Calculated properties

optB88-vdW predicts that the point defect Sn_Al in NiAs-type AlP (sublattice concentration 1/36) has a density of states within about 0.4 eV of the Fermi level of 0.192 states/eV per atom. r2SCAN+D3(BJ) predicts that Sc3CF3 (space group R-3) has a density of states within about 0.4 eV of the Fermi level of 0.392 states/eV per atom. r2SCAN-L gives the point defect As_Ge in Cu2GeTe3 (space group Cm) (sublattice concentration 1/5) (remark: doubtful: the average over energy may be far from the value at the Fermi level itself, and can even change the other way) a density of states within about 0.4 eV of the Fermi level of 0.276 states/eV per atom. r²SCAN gives the point defect Pd_Rh (site 1 of 2) in RuRh4Pt7 (space group P-3m1) (6.25% Pd-doped) a density of states within about 0.4 eV of the Fermi level of 1.473 states/eV per atom. GGA-PBEsol predicts that a neutral Ti vacancy in HfTi4C5 (space group I4/m) (40-atom cell) has a density of states within about 0.4 eV of the Fermi level of 0.238 states/eV per atom. r²SCAN gives the point defect Hg_In in Nb3In (space group Pm-3n) (sublattice concentration 1/8) a density of states within about 0.4 eV of the Fermi level of 1.237 states/eV per atom. optB88-vdW predicts that the point defect Ni_Pd in BaPdAg2Ga4 (space group R-3m) (sublattice concentration 1/4) has a density of states within about 0.4 eV of the Fermi level of 0.410 states/eV per atom. r²SCAN gives a neutral In vacancy (4-fold site) in In2CuAu3Sn3 (space group P3m1) (36-atom cell) a density of states within about 0.4 eV of the Fermi level of 0.356 states/eV per atom.